Simulation summary

Task: estimate the harmonic transition-state theory on rev-vdW-DF2 result for the loss of one O atom from adsorbed POF3 to the Rh(111) surface, leaving PF3* and O* (remark: this method missed its lab check on barriers).
Answer: log10 of the forward rate constant in s⁻¹ (200 °C) 11.9, log10 of the forward rate constant in s⁻¹ (300 °C) 12.1, log10 of the forward rate constant in s⁻¹ (400 °C) 12.3, log10 of the backward rate constant in s⁻¹ (300 °C, per site at unit coverages) 4.9 and log10 of the reaction probability per collision from the gas (300 °C) -0.7